DFT results

Compound & Symmetry & System & Functional & Remark & E$_{surf}$ [J m⁻²] \\
\hline
S4 Se4 Tl1 V4(11$\bar{2}$) & No. 8 & - & r2SCAN meta-GGA & perhaps lowered by a distortion & 0.18 \\
Sc$_{8}$Co$_{2}$Ru intermetallic & No. 12 & (11$\bar{1}$) slab, without spin polarization & r2SCAN+rVV10 & - & 1.48 \\
B1 Ga3 Se6(0001) & No. 157 & - & r2SCAN+rVV10 & - & 0.14 \\
palladium disulfide (PdS$_{2}$) & No. 2 & ($\bar{1}$15) slab & r2SCAN+rVV10 & - & 0.76 \\
BaV4O10 & C2/m & (001) surface & r2SCAN meta-GGA & - & 0.29 \\
tantalum monoxide (TaO) & No. 221 & (221) slab & DFT (PBEsol) & - & 2.58 \\
antiperovskite Mg$_{3}$SbN(310) & - & - & r2SCAN meta-GGA & - & 1.09 \\
ordered Ta$_{0.5}$Nb$_{0.5}$(100) & No. 131 & - & r2SCAN meta-GGA & - & 2.54 \\
neodymium copper antimonide Nd$_{4}$Cu$_{3}$Sb$_{8}$ & No. 111 & (101) slab & r2SCAN meta-GGA & - & 0.83 \\
As2 S2 Se1(101) & No. 12 & - & r2SCAN+rVV10 & - & 0.23 \\
NbMnCo intermetallic & No. 74 & (110) slab & r2SCAN meta-GGA & - & 2.55 \\
Si27As4 & I-43m & (110) surface & r2SCAN meta-GGA & may be polar & 1.41 \\
NdCuBi$_{2}$ intermetallic & No. 129 & (102) slab & r2SCAN+rVV10 & - & 0.87 \\
gadolinium aluminum sulfide Gd$_{3}$AlS$_{6}$ & No. 36 & (131) slab & r2SCAN meta-GGA & - & 0.70 \\
boron selenide (B$_{2}$Se$_{3}$) & No. 9 & (101) slab & r2SCAN meta-GGA & - & 0.27 \\
AgAu2Sc2InO6 & C2/m & (13-2) surface & r2SCAN meta-GGA & - & 0.80 \\
La3SnSb4S12 & P1 & (100) surface & r2SCAN+rVV10 & - & 0.42 \\
lithium magnesium chloride Li$_{2}$MgCl$_{4}$ & No. 74 & (211) slab & r2SCAN+rVV10 & - & 0.37 \\
zinc titanium nitride (ZnTiN$_{2}$) & No. 26 & (010) slab & r2SCAN+rVV10 & - & 1.00 \\
HfZn & R-3m & (11-23) surface & r2SCAN meta-GGA & - & 1.97 \\
ordered W$_{0.5}$Mo$_{0.5}$PN(010) & No. 26 & - & r2SCAN meta-GGA & - & 2.19 \\
tantalum iron silicide Ta$_{4}$FeSi & No. 124 & (112) slab & r2SCAN meta-GGA & - & 2.78 \\
KWO3 & Pn-3 & (100) surface & r2SCAN+rVV10 & perhaps lowered by a distortion & 0.90 \\
Ba3AgWO6F & P21 & (101) surface & r2SCAN meta-GGA & - & 0.56 \\
ScAl2Te4 & R-3m & (0001) surface & r2SCAN+rVV10 & - & 0.13 \\
silver lead zinc sulfide Ag$_{2}$PbZnS$_{4}$ & No. 82 & (101) slab & r2SCAN+rVV10 & - & 0.53 \\
Ba3CaH2S3 & P4/mmm & (111) surface & r2SCAN meta-GGA & - & 0.51 \\
Na2Ag2GaAl3O8 & P1 & (10-1) surface & r2SCAN meta-GGA & - & 1.29 \\
manganese tantalum sulfide MnTa$_{3}$S$_{6}$ & No. 193 & (0001) slab & r2SCAN+rVV10 & - & 0.80 \\
cerium tantalum carbide Ce$_{2}$Ta$_{2}$C$_{3}$ & No. 65 & (010) slab & r2SCAN meta-GGA & - & 1.41 \\
titanium tantalum aluminum carbide Ti$_{2}$Ta$_{2}$AlC$_{3}$ & No. 186 & (10$\bar{1}$2) slab & r2SCAN meta-GGA & - & 2.47 \\
thallium perrhenate (TlReO$_{4}$) & No. 60 & (110) slab & r2SCAN+rVV10 & - & 0.25 \\